* the reaction NH3* → NH2* + H* on Mo(110) precovered with 2.7 N(CH3)2 per nm², 1.12 nm² cell: rev-vdW-DF2 stretched N-H bond length in the TS geometry (bond breaking) 1.31 Å, transition-state imaginary-mode wavenumber with immobile slab atoms, sign dropped 1246 cm⁻¹, q_ads(TS), net Bader charge -0.33 e, ZPE difference between transition state and initial state -0.18 eV
* α-quartz SiO2 (P3221), interstitial H next to interstitial H, charge 0: r2SCAN (remark: such values missed their lab check; the frozen core may make Si's shifts 10 to 20% too large) Si 2p ΔBE (initial state, defective minus perfect crystal, 2-atom average at 2.5 Å from the defect center) 0.08 eV, Si 2p ΔBE (initial state, defective minus perfect crystal, 2-atom average at 2.8 Å from the defect center) 0.03 eV, Si 2p ΔBE (initial state, defective minus perfect crystal, 2-atom average at 3.1 Å from the defect center) 0.04 eV, Si 2p ΔBE (initial state, defective minus perfect crystal, 2-atom average at 5.8 Å from the defect center) -0.06 eV
* amorphous InGaZnO4 (cooled at 3 K/ps), In atom (with a share of the trapped electrons; neighbours O at 2.13, 2.14, 2.16, 2.32 and 2.38 Å; nearest metal In at 2.95 Å; 2.51 Å from the defect) at interstitial H (charge -1; as a hydroxyl; nearest metals In at 2.5 Å, Zn at 2.6 Å, In at 2.6 Å, Ga at 2.8 Å and Zn at 2.8 Å): r2SCAN (remark: such values missed their lab check, which had only other elements; a learned potential made the glass; it may ionize in a larger cell; metals trap two of the electrons, and in HSE06 such forms are almost never as stable as charge +1) ¹¹⁵In quadrupole coupling C_Q (eQV_zz/h) 269 MHz, asymmetry parameter of the nuclear quadrupole interaction 0.68
* CH3CHCH* → CH3CCH* + H* on Ru(10-15): rev-vdW-DF2 stretched C-H bond length in the TS geometry (bond breaking) 1.54 Å, transition-state imaginary-mode wavenumber with immobile slab atoms, sign dropped 777 cm⁻¹, q_ads(TS), net Bader charge -0.66 e, ZPE difference between transition state and initial state -0.09 eV
* the gas-phase ion-pair formation e⁻ + Rh(hfac) → Rh⁺ + hfac⁻ + e⁻, hfac: hexafluoroacetylacetonato: r2SCAN-D4//ωB97X-D3(BJ) (remark: not checked against measurements; a ground state's spin is unsure; an atom's spin-orbit lowering may be too small) 0 K thermochemical limit for the reaction 7.46 eV
* I loss from adsorbed SiI3N(C(CH3)(NCH(CH3)2))(CH(CH3)2) to give SiI2N(C(CH3)(NCH(CH3)2))(CH(CH3)2)* and I* on the Si termination of CoSi2(111): harmonic transition-state theory on r2SCAN+rVV10//rev-vdW-DF2 (remark: the same calculation in rev-vdW-DF2 missed its lab check on barriers; a lower, chelated state may have been missed) log10 k_fwd (s⁻¹) at 200 °C 9.9, log10 k_fwd (s⁻¹) at 300 °C 10.5, log10 k_fwd (s⁻¹) at 400 °C 10.9
* diamond cubic silicon (Fd-3m), F interstitial next to B at a substitutional site (F_i–B_Si), in its lowest form at each charge: HSE06 ΔEf (q = 0) at a hydrostatic volume change ΔV/V0 = -1.5% -48 meV, ΔEf (q = 0) at a hydrostatic volume change ΔV/V0 = +1.5% 44 meV, change in defect formation energy at -2% biaxial strain in the (001) plane, most favorable orientation, charge state 0 -95 meV, change in defect formation energy at +2% biaxial strain in the (001) plane, most favorable orientation, charge state 0 51 meV, change in defect formation energy at -1% strain under uniaxial stress along [110] for charge state 0, most favorable orientation -67 meV, change in defect formation energy at +1% strain under uniaxial stress along [110] for charge state 0, most favorable orientation -33 meV
* gas-phase negative ion formation via e⁻ + ReCl2 → ReCl⁻ + Cl: CCSD(T)//ωB97X-D3(BJ) (remark: not checked against measurements) 0 K thermochemical limit for the reaction 2.70 eV
* amorphous HfO2 with 6.7 OH per nm², reaction [C4H9O3P]H* + Hf(OtBu)4 → [C4H9O3P]Hf(OtBu)3* + tBuOH (Hf(OtBu)4 = tetrakis(tert-butoxo)hafnium) at a full inhibitor layer of butylphosphonic acid (bound by BuPO3H2 + OH* → PC4H10O3* + H2O; 3.3 per nm²), less one molecule per cell,, 1.19 nm² cell, gas at 10 Pa: transition-state theory on optB88-vdW//r2SCAN+rVV10 (remark: not checked against measurements; one patch of a glass that a learned potential made; other bonds change too; with estimated vibrations) log10 kr (reverse reaction, kr in s⁻¹) at 250 °C 7.3, Arrhenius activation energy for desorption of the gaseous product at 250 °C 0.88 eV, log10 of the desorption rate constant of the gaseous product in s⁻¹ at 250 °C 10.6
* step from cyclo[CCHCH(O)CHCHCH]* and O* (initial state) to cyclo[CCCH(O)CHCHCH]* and OH* (final state) on the Ir(211) facet: r2SCAN+rVV10//rev-vdW-DF2 (remark: the same calculation in rev-vdW-DF2 missed its lab check) ETS − EIS, with the reactants adsorbed separately as the initial state 1.59 eV
* a-Al2O3 (7.2 OH/nm²), tetrakis(dimethylamido)molybdenum adsorbed on a full inhibitor layer of aniline (bound by aniline + OH* → C6H6N* + H2O; 4.5 per nm²), 1.11 nm² cell, gas at 10 Pa: transition-state theory on optB88-vdW//r2SCAN+rVV10 (remark: not checked against measurements; one patch of a glass that a learned potential made; the slab has a lower form; with estimated vibrations) log10 of the fractional coverage of physisorbed or chemisorbed intact molecules in equilibrium with the gas at 250 °C, not counting reactions -7.2
* Rh(acac)2* → Rh(CH3C(O)CHC(CH2)O)(acac)* + H* on Rh(211), acac: acetylacetonate: r2SCAN+rVV10//rev-vdW-DF2 (remark: this method puts whole depositions too far uphill; the slab's lower magnetic state isn't used) reaction energy for separately adsorbed reactants and products -0.52 eV